CaSrSbI [P4/mmm]; DFT-PBEsol; min. optical phonon freq. at Γ (imag. as negative) 41.89 cm^-1
Al2GaIn2As5 [Cm]; MACE-MPA-0+D3(BJ) (machine-learned potential); min. optical phonon freq. at Γ (imag. as negative) 51.53 cm^-1
Sr3Fe2O5 [Immm]; DFT-PBEsol; min. optical phonon freq. at Γ (imag. as negative) 94.38 cm^-1
Ga4InAs5 [Imm2]; DFT (LDA); min. optical phonon freq. at Γ (imag. as negative) 51.21 cm^-1
GaZnNi2 [P4/mmm]; SevenNet-0 (machine-learned potential) (remark: doubtful: it relaxed to a cell whose proportions differ from the given one's by over 8%); min. optical phonon freq. at Γ (imag. as negative) 117.3 cm^-1
Ni2Pd3Co [C2/m]; PET-OMat-S (machine-learned potential); min. optical phonon freq. at Γ (imag. as negative) 67.32 cm^-1
Pd3Ir [P2_1/m]; MACE-MPA-0 (machine-learned potential); min. optical phonon freq. at Γ (imag. as negative) 90.93 cm^-1
Mo3W4 [I4/mmm]; PET-OMAD-S (machine-learned potential); min. optical phonon freq. at Γ (imag. as negative) 77.13 cm^-1
ZrTiSi2 [Pmc21]; PET-OMat-S (machine-learned potential); min. optical phonon freq. at Γ (imag. as negative) 144.6 cm^-1
BiSbSeTe2 [C2/m]; PET-OMat-S+D3(BJ) (machine-learned potential); min. optical phonon freq. at Γ (imag. as negative) 42.53 cm^-1
ZnMgF4 [Cmmm]; SevenNet-l3i5 (machine-learned potential); min. optical phonon freq. at Γ (imag. as negative) 75.40 cm^-1
SnSi2N4 [P2_1/m]; PET-OMAD-S (machine-learned potential); min. optical phonon freq. at Γ (imag. as negative) 92.51 cm^-1
ZrSiC2 [P6_3mc]; DFT-PBE; min. optical phonon freq. at Γ (imag. as negative) 20.33 cm^-1
WMoGeSi3 [Amm2]; DFT-PBEsol; min. optical phonon freq. at Γ (imag. as negative) 166.4 cm^-1
TaNbN2 [Pmm2]; PET-OMat-S (machine-learned potential); min. optical phonon freq. at Γ (imag. as negative) 119.2 cm^-1
BiLiPd2 [P4/mmm]; DFT-PBEsol; min. optical phonon freq. at Γ (imag. as negative) 89.46 cm^-1